Calculated properties

r²SCAN run on MgZn2-type ZrRu2 finished: phonon energy at which the cumulative resistivity at 77 K reaches 50% of its total = 13 meV
r²SCAN run on Ba2 Ge4 Ni5 (C2/m, No. 12) finished: phonon energy at which the cumulative resistivity at 77 K reaches 50% of its total = 8.2 meV